formula & system & functional & remark & d(Ta–H) [Å] & shortest Ta–Ta bond length [Å] & largest bond length d(Ta–Ta) [Å] & Ta–C bond length to the adsorbate [Å] & Ta–Pt bond length to the adsorbate [Å] \\
\hline
bare (110)-oriented tantalum surface & surface Ta atom (bonded to H and 10 Ta, and to C and Pt of the adsorbate; 0.2 Å above the adsorbate-free surface's top heavy atom) beside reacted Pt(MeCp)Me3 (split into C8H13Pt (on Ta) and CH3 (on Ta)), coverage 0.81 per nm² & r²SCAN+rVV10 & other products may be lower & 2.29 & 2.84 & 3.38 & 2.49 & 2.85 \\